1. hydroxylated (-111) surface of monoclinic HfO2 with 2.3 terminal and 2.3 bridging OH groups per nm², Cl atom (bonded to H, and to Hf of the surface; donating an H bond to O) of intact adsorbed HCl, areal coverage of 0.76 per square nanometer: r2SCAN+rVV10 (remark: at best metastable, as a reacted form is lower) chlorine–hydrogen bond length 1.32 Å, r(Cl_ads–Hf_surf) 3.02 Å, H···O distance of the donated hydrogen bond 1.93 Å, height along the surface normal, measured from the adsorbate-free slab's topmost heavy atom 1.0 Å